First-principles data

We ran r²SCAN ΔSCF on r²SCAN+rVV10 geometries on a surface Al atom (bonded to 6 Ru and 3 Al, and to F and C of the adsorbate; 0.1 Å above the adsorbate-free surface's top heavy atom) beside reacted CF (split into C (on Al and Ru) and F (on Al and Ru)) on bare RuAl(110) (coverage 1.00 per nm²) (remark: its lab check passed, but had no case like this; its calibration, in a metal, may not carry over; other products may be lower) and found that its Al 2p3/2 binding energy (referenced to the Fermi level, calibrated to one measured line) is 72.80 eV.